First-principles data

compound; space group; system; functional; remark; result
Ga2O3 in the amorphous phase; -; "Ga atom (neighbours O at 1.87, 1.88 and 1.97 Å; H at 1.57 Å; nearest metal Ga at 3.07 Å; 1.57 Å from the defect) at interstitial H (charge -1; as H on metal; nearest metals Ga at 1.6 Å, Ga at 2.2 Å, Ga at 2.5 Å, Ga at 2.6 Å and Ga at 3.2 Å)"; r2SCAN ΔSCF; "not checked against measurements; a learned potential made the glass; usually not the lowest form at this charge; includes a lasting rearrangement of the glass; without the cell's charged background, about 0.2 eV higher per unit of positive charge"; core-electron binding energy shift ΔCEBE of Ga 2p from the Ga mean in the defect-free film 0.12 eV
amorphous InGaZnO4 of low density (4.75 g/cm³); -; "Ga atom (neighbours O at 1.82, 1.84 and 1.89 Å; H at 1.64 Å; nearest metal In at 3.16 Å; 1.64 Å from the defect) at an O vacancy holding two H (charge 0; as two H on metals; the missing O was bonded to 2 In and 1 Ga; nearest metals Ga at 1.7 Å, In at 2.0 Å, In at 2.4 Å, Ga at 3.3 Å and Zn at 3.8 Å)"; LAK ΔSCF on r2SCAN geometries; "not checked against measurements; a learned potential made the glass"; core-electron binding energy shift ΔCEBE of Ga 2p from the Ga mean in the defect-free film 0.29 eV
amorphous mixed oxide of indium, gallium and zinc in the atomic proportions 1:1:2; -; "Ga atom (neighbours O at 1.81, 1.82, 1.85 and 1.89 Å; nearest metal Zn at 2.84 Å), defect-free, melt-quenched sample 2"; LAK ΔSCF on r2SCAN geometries; "not checked against measurements; a learned potential made the glass"; core-electron binding energy shift ΔCEBE of Ga 2p from the Ga mean in the defect-free film 0.10 eV
gallium monoarsenide; -; carbon incorporated on the arsenic sublattice next to a vacant arsenic site, charge +2, atom: Ga with 1 C at 1.98 Å and 2 As at 2.46 Å, 2.0 Å from the defect; HSE06 ΔSCF on r2SCAN geometries; "such values missed their lab check, which had only other elements; one k-point can split like atoms by about 0.3 eV"; ΔBE(Ga 2p) vs. defect-free bulk 0.91 eV
amorphous mixed oxide of indium, gallium and zinc in the atomic proportions 1:2:1; -; "Ga atom (with a share of the trapped electrons; neighbours O at 1.83, 1.86 and 1.89 Å; nearest metal In at 2.70 Å; 4.4 Å from the defect) at interstitial H (charge -1; as a hydroxyl; nearest metals In at 2.6 Å, Ga at 2.6 Å, In at 2.6 Å, Ga at 2.9 Å and Ga at 3.3 Å)"; r2SCAN ΔSCF; "not checked against measurements; a learned potential made the glass; metals trap two of the electrons, and in HSE06 such forms are almost never as stable as charge +1; includes a lasting rearrangement of the glass; without the cell's charged background, about 0.2 eV higher per unit of positive charge"; core-electron binding energy shift ΔCEBE of Ga 2p from the Ga mean in the defect-free film -0.10 eV
amorphous mixed oxide of indium, gallium and zinc in the atomic proportions 5:1:6; -; "nearest metal to an H on metal at an O vacancy holding one H (charge -1; with two electrons trapped on metals)"; LAK ΔSCF on r2SCAN geometries; "not checked against measurements; a learned potential made the glass; without the cell's charged background, about 0.2 eV higher per unit of positive charge; most sites may ionize in a larger cell; some sites aren't minima in HSE06; some sites include a lasting rearrangement of the glass; most sites are probably less stable than at charge +1"; "site-averaged Ga 2p CLS (4 Ga sites, site BE minus mean Ga BE in the defect-free film) 0.09 eV; ΔEB(Ga 2p) relative to the Ga average in the defect-free film (minimum of 4 Ga sites) -0.18 eV; Ga 2p chemical shift with respect to the average Ga 2p binding energy in the defect-free film, highest of 4 sites where that atom is gallium 0.54 eV"
gallium mononitride; -; selenium incorporated on the nitrogen sublattice, charge +1, atom: Ga with 3 N at 1.91 Å and 1 Se at 2.32 Å, 2.3 Å from the defect; HSE06 ΔSCF on r2SCAN geometries; such values missed their lab check, which had only other elements; ΔBE(Ga 2p) vs. defect-free bulk 0.71 eV
amorphous gallium zinc oxide with an atomic Ga:Zn ratio of 1:1; -; "Ga atom (with a share of the trapped electrons; neighbours O at 1.82, 1.92 and 1.96 Å; nearest metal Zn at 2.43 Å; 1.38 Å from the defect) at an O vacancy (charge 0; the missing O was bonded to 2 Ga and 1 Zn; nearest metals Ga at 1.4 Å, Zn at 1.8 Å, Ga at 2.1 Å, Ga at 3.3 Å and Zn at 3.3 Å)"; r2SCAN ΔSCF; "not checked against measurements; a learned potential made the glass"; core-electron binding energy shift ΔCEBE of Ga 2p from the Ga mean in the defect-free film -0.37 eV
amorphous mixed oxide of indium, gallium and zinc in the atomic proportions 1:3:2; -; "Ga atom (neighbours O at 1.80, 1.83 and 1.90 Å; H at 1.72 Å; nearest metal Ga at 3.16 Å; 1.72 Å from the defect) at an O vacancy holding one H (charge +1; as H on metal; the missing O was bonded to 2 Ga and 1 Zn; nearest metals Ga at 1.9 Å, Zn at 1.9 Å, Ga at 2.4 Å, Ga at 3.7 Å and Zn at 3.9 Å)"; r2SCAN ΔSCF; "not checked against measurements; a learned potential made the glass; without the cell's charged background, about 0.2 eV higher per unit of positive charge"; core-electron binding energy shift ΔCEBE of Ga 2p from the Ga mean in the defect-free film 0.15 eV
amorphous gallium zinc oxide with an atomic Ga:Zn ratio of 2:1; -; "Ga atom (neighbours O at 1.83, 1.87 and 1.94 Å; H at 1.56 Å; nearest metal Zn at 2.85 Å; 1.56 Å from the defect) at an O vacancy holding two H (charge 0; as two H on metals; the missing O was bonded to 3 Ga; nearest metals Ga at 1.6 Å, Ga at 2.2 Å, Ga at 3.1 Å, Zn at 3.2 Å and Ga at 3.3 Å)"; r2SCAN ΔSCF; "not checked against measurements; a learned potential made the glass"; core-electron binding energy shift ΔCEBE of Ga 2p from the Ga mean in the defect-free film 0.11 eV
amorphous In-Ga-Zn oxide (In:Ga:Zn = 2:2:1); -; "Ga atom (neighbours O at 1.83, 1.86, 1.86 and 1.86 Å; nearest metal Zn at 2.87 Å; 2.44 Å from the defect) at interstitial H (charge +1; as a hydroxyl; nearest metals Ga at 2.4 Å, In at 2.5 Å, Zn at 2.8 Å, Ga at 2.9 Å and In at 3.4 Å)"; HSE06 ΔSCF on r2SCAN geometries; "not checked against measurements; a learned potential made the glass; without the cell's charged background, about 0.2 eV higher per unit of positive charge"; core-electron binding energy shift ΔCEBE of Ga 2p from the Ga mean in the defect-free film 0.76 eV
amorphous indium gallium oxide with an atomic In:Ga ratio of 3:1; -; "Ga atom (neighbours O at 1.79, 1.82 and 1.83 Å; H at 1.67 Å; nearest metal Ga at 3.06 Å; 1.67 Å from the defect) at an O vacancy holding one H (charge -1; as H on metal; the missing O was bonded to 2 In and 2 Ga; nearest metals Ga at 2.0 Å, In at 2.2 Å, In at 2.4 Å, Ga at 2.5 Å and Ga at 3.3 Å)"; r2SCAN ΔSCF; "not checked against measurements; a learned potential made the glass; it may ionize in a larger cell; metals trap two of the electrons, and in HSE06 such forms are almost never as stable as charge +1; includes a lasting rearrangement of the glass; without the cell's charged background, about 0.2 eV higher per unit of positive charge"; core-electron binding energy shift ΔCEBE of Ga 2p from the Ga mean in the defect-free film -0.11 eV
SiO2/GaN (polar faces); -; "Ga atom (bonded to 3 O at 1.78 to 1.92 Å and 1 N at 1.97 Å; 2.5 Å from the defect's centre; 1.2 Å into the amorphous SiO2 from the interface at the N face (000-1) of GaN) at interstitial H (charge +1; 3.6 Å into the amorphous SiO2 from the interface at the N face (000-1) of GaN) in a stack"; PBEsol ΔSCF on HSE06 geometries; "atoms' shifts narrowly missed their lab check; one small model of the interface"; "Ga 2p chemical shift relative to the same atom in the absence of the defect 1.18 eV; ΔEB^initial(Ga 2p) vs. the same atom without the defect 1.23 eV; core-hole screening contribution to the Ga 2p shift with respect to the same atom in the absence of the defect -0.05 eV"
overlayer of Al2O3 on (001)-oriented In0.5Ga0.5As terminated by cations; -; "Ga atom (bonded to 3 As at 2.38 to 2.44 Å; 3.2 Å from the defect's centre; 3.9 Å into the In0.5Ga0.5As from the interface) at an As vacancy (charge +1; 1.9 Å into the In0.5Ga0.5As from the interface) in a stack"; HSE06 ΔSCF; "atoms' shifts narrowly missed their lab check; one small model of the interface; the alloy is an ordered stand-in"; Ga 2p chemical shift relative to the same atom in the absence of the defect 0.52 eV
amorphous mixed oxide of indium, gallium and zinc in the atomic proportions 2:1:1; -; "Ga atom (with a share of the trapped electrons; neighbours O at 1.89, 2.01 and 2.06 Å; nearest metal Ga at 2.63 Å; 1.43 Å from the defect) at an O vacancy (charge 0; the missing O was bonded to 2 Ga and 1 Zn; nearest metals Ga at 1.4 Å, Ga at 1.5 Å, Zn at 2.1 Å, Ga at 2.8 Å and Ga at 3.7 Å)"; r2SCAN ΔSCF; "not checked against measurements; a learned potential made the glass"; core-electron binding energy shift ΔCEBE of Ga 2p from the Ga mean in the defect-free film -0.07 eV
amorphous gallium zinc oxide with an atomic Ga:Zn ratio of 5:1; -; "Ga atom (with a share of the trapped electrons; neighbours O at 1.85 and 1.92 Å; H at 1.63 Å; nearest metal Ga at 2.48 Å; 1.35 Å from the defect) at an O vacancy holding one H (charge -1; as H on metal; the missing O was bonded to 3 Ga; nearest metals Ga at 1.3 Å, Ga at 2.0 Å, Ga at 2.4 Å, Ga at 3.0 Å and Ga at 3.5 Å)"; LAK ΔSCF on r2SCAN geometries; "not checked against measurements; a learned potential made the glass; metals trap two of the electrons, and in HSE06 such forms are almost never as stable as charge +1; without the cell's charged background, about 0.2 eV higher per unit of positive charge"; core-electron binding energy shift ΔCEBE of Ga 2p from the Ga mean in the defect-free film -0.72 eV
amorphous mixed oxide of indium, gallium and zinc in the atomic proportions 1:4:1; -; "Ga atom (with a share of the trapped electrons; neighbours O at 1.92, 1.94 and 1.96 Å; nearest metal In at 2.74 Å; 1.7 Å from the defect) at an O vacancy holding one H (charge -1; as H on metal; the missing O was bonded to 1 In and 2 Ga; nearest metals Ga at 1.7 Å, In at 1.8 Å, Ga at 2.3 Å, Ga at 3.2 Å and Ga at 3.3 Å)"; HSE06 ΔSCF on r2SCAN geometries; "not checked against measurements; a learned potential made the glass; metals trap two of the electrons, and in HSE06 such forms are almost never as stable as charge +1; without the cell's charged background, about 0.2 eV higher per unit of positive charge"; core-electron binding energy shift ΔCEBE of Ga 2p from the Ga mean in the defect-free film -0.58 eV
amorphous indium gallium oxide with an atomic In:Ga ratio of 1:1; -; "Ga atom (with a share of the trapped electrons; neighbours O at 1.84, 1.91 and 1.92 Å; nearest metal In at 2.62 Å; 1.52 Å from the defect) at an O vacancy (charge 0; the missing O was bonded to 2 In and 1 Ga; nearest metals Ga at 1.5 Å, In at 1.7 Å, In at 2.7 Å, Ga at 3.1 Å and Ga at 3.2 Å)"; LAK ΔSCF on r2SCAN geometries; "not checked against measurements; a learned potential made the glass"; core-electron binding energy shift ΔCEBE of Ga 2p from the Ga mean in the defect-free film -0.28 eV
amorphous SiO2 on amorphous InGaZnO4; -; "Ga atom (bonded to 3 O at 1.82 to 1.94 Å and 1 In at 2.59 Å; 1.5 Å from the defect's centre; 2.4 Å into the amorphous InGaZnO4 from the interface) at an O vacancy (charge 0; 1.3 Å into the amorphous InGaZnO4 from the interface) in a stack"; HSE06 ΔSCF; "atoms' shifts narrowly missed their lab check; one small model of the interface; includes a wider rearrangement of the stack"; Ga 2p chemical shift relative to the same atom in the absence of the defect -0.76 eV
α-aluminum(III) oxide; #167; carbon incorporated on the oxygen sublattice next to gallium incorporated on the aluminum sublattice, charge -2, atom: Ga with 1 C at 1.86 Å and 5 O at 1.90 to 2.26 Å, part of the defect; r2SCAN ΔSCF; such values missed their lab check, which had only other elements; "Ga 2p XPS chemical shift vs. Ga on the Al site (q = 0) -1.68 eV; initial-state contribution to the Ga 2p core-level shift relative to substitutional Ga on the Al site in charge state 0 -1.34 eV; core-hole screening contribution to the Ga 2p binding-energy shift with respect to substitutional Ga_Al with charge 0 -0.34 eV"
amorphous indium gallium oxide with an atomic In:Ga ratio of 1:2; -; "Ga atom (with a share of the trapped electrons; neighbours O at 1.87, 1.88 and 1.92 Å; nearest metal In at 2.54 Å; 1.44 Å from the defect) at an O vacancy (charge 0; the missing O was bonded to 1 In and 2 Ga; nearest metals Ga at 1.4 Å, Ga at 2.0 Å, In at 2.1 Å, Ga at 3.4 Å and Ga at 3.4 Å)"; HSE06 ΔSCF on r2SCAN geometries; "not checked against measurements; a learned potential made the glass"; core-electron binding energy shift ΔCEBE of Ga 2p from the Ga mean in the defect-free film 0.05 eV